Computed values

HfZrCoAs (hafnium zirconium cobalt arsenide) (#11), (100) surface plane, 9.9 Å film / rev-vdW-DF2 / electron work function 4.25 eV